{"compound": "an O vacancy with added 2 H near the interface of amorphous Al2O3 on amorphous InGa3Zn2O8", "system": "0.7 Å into the amorphous Al2O3 from interface 1", "method": "hybrid DFT (HSE06)", "remark": "one site in one model; a lower structure may be missing; the passivant doesn't stay bonded at the defect; includes a wider rearrangement of the stack; an unsure charge correction; not checked against measurements", "E_b (positive = bound) vs. 2 isolated interstitial H atoms 4.1 Å into a-Al2O3, E_F at the VBM of a-InGa3Zn2O8 [eV]": 0.67, "BE (positive if bound) vs. 2 separate interstitial H 4.1 Å into a-Al2O3, E_F set at the a-InGa3Zn2O8 CBM [eV]": 0.67}